Calculated properties

With HSEsol+SOC, we obtain for a two-dimensional crystal of TiGeTe6 (space group C2/m, no. 12) (2 ML) an ionization energy of 4.9 eV.
Calculations on a two-dimensional crystal of TlHCl2 (space group P21/m, no. 11) (3 ML) with HISS+SOC yield an ionization energy of 7.7 eV.
Calculations on P substituting for N (P_N) in Mo3TiZr2N6 (space group P312, no. 149) (1 in every 18 substituted) with GGA-PBEsol yield a density of states within about 0.4 eV of the Fermi level of 0.342 states/eV per atom.
Experiment gives SnO2 (P42/mnm) a band gap of 3.5 eV (n-type electrode). Calculations on Cu substituting for Sn in rutile SnO2 (space group P42/mnm) (1 in 8) with r²SCAN (remark: doubtful: the moment doesn't fit the electron count, so bands are partly filled on this k-mesh) yield a calculated widest gap near the Fermi level of 1.199 eV and a calculated gap between filled and empty levels of 0.000 eV.
Calculations on a (10-10)-oriented surface of Al3FeTi2 (space group P63/mmc, no. 194) (8.7-Å-thick slab) with MACE-MPA-0 (machine-learned potential) yield a surface energy of 1.6 J/m².
With GGA-PBEsol, we obtain for Tl substituting for In in ScPtPdIn (space group F-43m) (1 in 8) a density of states within about 0.4 eV of the Fermi level of 0.486 states/eV per atom.
With PET-MAD-S 1.6 (machine-learned potential), we obtain for Ga2In3P5 (space group Imm2, no. 44) a shear modulus (Hill average) of 37.86 GPa, a Young's modulus (Hill average) of 96.13 GPa, a Poisson's ratio (Hill average) of 0.270, a Vickers hardness (empirical estimate) of 5.716 GPa, a longitudinal speed of sound in a polycrystal of 5.146 km/s and a transverse speed of sound in a polycrystal of 2.890 km/s.
Calculations on a two-dimensional crystal of GeRhTe3 (space group R-3, no. 148) (3 ML) with rVV10 yield a cleavage energy of 0.4 J/m².
Calculations on As substituting for N in Sc3InN2 (space group P63/mmc) (1 in 12) with r²SCAN+SOC (remark: doubtful) yield a density of states within about 0.4 eV of the Fermi level of 0.328 states/eV per atom.
With PBEsol+DMFT, we obtain for a (101)-oriented surface of Sn4AgPd (space group P4/mmm, no. 123) (7.6-Å-thick slab) a largest lasting moment of a d shell in the paramagnet of 0.021 μB, a largest instantaneous moment of a d shell of 0.703 μB and a mass enhancement of the quasiparticles of 1.003.
With r²SCAN+rVV10, we obtain for BiIn3Sb2S6 (space group Cm, no. 8) a mean distance from Bi to its 6 nearest neighbours of 2.839 Å and a mean distance from Sb to its 6 nearest neighbours of 2.783 Å.
Calculations on a (010)-oriented surface of K2HOBr (space group P21/m, no. 11) (8.4-Å-thick slab) with HSE yield a calculated smallest direct gap of 4.837 eV.